Computed values

crystal; system; method; remark; A_iso(¹¹⁵In) [MHz]; principal value of A(¹¹⁵In) with the smallest magnitude [MHz]; ¹¹⁵In HFCC (intermediate-magnitude principal component) [MHz]; ¹¹⁵In hyperfine coupling tensor principal component (largest in magnitude) [MHz]
In-Ga-Zn oxide (amorphous, 2:1:2 metal atomic ratio); "In atom (neighbours O at 2.05, 2.08, 2.18 and 2.24 Å; H at 2.23 Å; nearest metal In at 3.13 Å; 1.89 Å from the defect) at an O vacancy with one H 3.6 Å away (charge 0; as H on metal; the missing O was bonded to 1 In, 1 Ga and 1 Zn; the metals nearest to the vacant site are In at 1.9 Å, In at 2.0 Å, In at 2.1 Å, In at 3.3 Å and In at 3.8 Å)"; HSE06 on r2SCAN geometries; "not checked against measurements; a learned potential made the glass; this method's Ga and In couplings were 30 to 70% too small in two measured radicals; the isotropic part lacks core polarization; this form is never the stable one in HSE06"; 764; 701; 712; 879
amorphous In-Zn oxide (In:Zn = 5:1); "In atom (neighbours O at 2.03, 2.08, 2.10, 2.13 and 2.23 Å; nearest metal In at 3.26 Å; 2.76 Å from the defect) at interstitial H (charge 0; as H on metal; nearest metals Zn at 1.8 Å, In at 2.2 Å, In at 2.8 Å, In at 3.0 Å and Zn at 3.1 Å)"; LAK on r2SCAN geometries; "a learned potential made the glass; the structure isn't a minimum in HSE06; the isotropic part lacks core polarization; this form is never the stable one in HSE06"; -42.0; -41.3; -42.2; -42.6
a-In-Ga-O (cation ratio In:Ga = 1:5); "In atom (neighbours O at 2.07, 2.12, 2.13, 2.15 and 2.19 Å; nearest metal Ga at 3.05 Å; 4.55 Å from the defect) at an O vacancy (charge +1; the missing O was bonded to 3 Ga; nearest metals Ga at 1.9 Å, Ga at 2.0 Å, Ga at 2.4 Å, Ga at 2.9 Å and In at 3.7 Å)"; HSE06 on r2SCAN geometries; "not checked against measurements; a learned potential made the glass; this method's Ga and In couplings were 30 to 70% too small in two measured radicals; the isotropic part lacks core polarization; this form is never the stable one in HSE06"; 48.0; 46.3; 46.4; 51.3